DFT results

crystal; space group; case; functional; remark; net magnetization [μ_B/atom]; lab value
Mn5Sn2Si; #65; -; HSE06; -; 1.6; -
LaCmBr3Cl3; #174; +1.5% uniaxial strain along [11-20]; r²SCAN+SOC; -; 0.9; -
manganese mononitride; #139; +2% biaxial strain in the (100) plane; r²SCAN; -; 0.0; -
V2Mn2C3; #12; -; mBEEF; -; 0.8; -
PbMn2F6; #162; spins ferromagnetic; LAK; -; 1.1; -
IrCo2PdGa4; #5; -; r²SCAN; -; 0.3; -
ZrNbVN3; Imm2; -; rSCAN; -; 0.3; -
Mn3Pt; #223; -; SCAN; not the ground state; 3.0; -
Mn3N; #182; +1.6% biaxial strain in the (10-10) plane; LDA; -; 1.9; -
HfFeNi6; #123; +2% uniaxial strain along [001], other dimensions held; GGA-PBEsol; -; 0.6; -
HfMnO4; #14; -; r²SCAN; -; 0.0; -
FePd4Si2; #166; -; GGA-PBEsol; -; 0.4; -
ScNiCr2O6; #146; -3.6% uniaxial strain along [11-20]; HSE06; -; 0.3; -
CdLa2MnO6; #148; -; DD-RSH-CAM; -; 0.3; -
Fe3PtO; #221; spins parallel; LDA; -; 1.5; -
MnRhGa; Pnma; -; HSE06; not the ground state; 1.3; -
BaMnOsO6; P312; spins 120° spiral; GGA-PBEsol; -; 0.0; -
Fe5Co2Ni5; #12; -; GGA-PBEsol; -; 1.6; -
HfFeMg4; #216; -; PBEsol+SOC; not the ground state; 0.1; -
La2NiVO6; #148; -; r²SCAN+rVV10; -; 0.1; -
LaMnIn5; #123; +0.5% biaxial strain in the (100) plane; WC; -; 0.4; -
CrAu2; I4/mmm; -1.2% uniaxial strain along [001]; GGA-PBEsol; -; 0.0; -
CrNi5P; #123; -; OFR2; -; 0.4; -
Cu2Cr3NbS8; R-3m; -; r²SCAN+rVV10; -; 0.6; -
Ca2CuWO6; #12; -; GGA-PBEsol; -; 0.1; -
V4Fe7RhSi4; P-43m; on the lattice of Mn4Fe7RhSi4; MS-PBEl; -; 0.3; -
C30H15IN9; #1; at 2 GPa; rVV10; -; 0.0; -
Fe3Ir; P4/mmm; -; HSE06; -; 2.5; -
CsYMnCl6; P312; -; PBEsol+SOC; -; 0.6; -
CoPt; #164; -; LAK; -; 1.2; CoPt (tetragonal, P4/mmm): saturation moment per atom 1.18 μB (low temperature)
Co5Ir; P4/mmm; -; GGA-PBEsol; -; 1.3; -
MnRh2Ga; #225; spins up-up-down-down; LDA; -; 0.0; -